Ti2Ta5 (I4/mmm), (100) surface, 8.2 Å film
functional: GGA-PBEsol
electronic DOS in a window of about ±0.2 eV centered on the Fermi energy: 1.222 states/eV per atom

hexagonal CuPtNb (P-6m2)
functional: HSE
electronic DOS in a window of about ±0.4 eV centered on the Fermi energy: 0.517 states/eV per atom

Al3Nb5, (101) surface slab, slab thickness of about 11 Å
functional: LDA
electronic DOS in a window of about ±0.2 eV centered on the Fermi energy: 0.899 states/eV per atom

tetragonal YLaBC2 (I4mm), (100) face, film thickness 11.2 Å
functional: r²SCAN
remark: doubtful: the cells may differ in a second way, such as a distortion that only some of them made, so their differences needn't come from the stated change
surface formation energy: 1.42 J/m2

orthorhombic Ti2GeSi3 (Pmm2), (110) face, film thickness 4.5 Å
functional: r²SCAN
electronic DOS in a window of about ±0.2 eV centered on the Fermi energy: 0.535 states/eV per atom

orthorhombic Ti3NTe (Cmcm)
functional: vdW-DF
electronic DOS in a window of about ±0.4 eV centered on the Fermi energy: 0.725 states/eV per atom

trigonal Al2Pt2MgCa (P-3m1), (10-10) face, film thickness 11.4 Å
functional: MS-B86bl
theoretical VBM–CBM gap: 0.00 eV

shandite Sn2Co3Se2 (R-3m), neutral cobalt vacancy, relative to the pure elements, supercell of 28 atoms
functional: r²SCAN
E_f: 0.02 eV

tetragonal ZnAu2At4 (P-42m), aluminum substitutional on zinc, on 1 of 4 sublattice sites
functional: HSE
remark: doubtful: the k-mesh, or the interpolation on it, may be too coarse
theoretical largest energy gap near the Fermi level: 1.022 eV

orthorhombic TcSrO3 (Imma), neutral strontium vacancy, relative to the pure elements, supercell of 30 atoms
functional: HSE
remark: doubtful: it includes the strain energy of another functional's geometry
E_f: 4.52 eV

hexagonal Bi5HfLa3 (P63/mcm), zirconium substitutional on lanthanum, on 1 of 12 sublattice sites
functional: r²SCAN
unit-cell parameter a: 9.820 angstrom
cell length c: 6.527 angstrom
average bond length at the dopant site (9 nearest neighbors): 3.332 angstrom
change in average atomic volume: -1.587 %

monoclinic Ni4La2Sb2CN (C2/m)
functional: HSE
average volume per atom: 16.4 Å^3/atom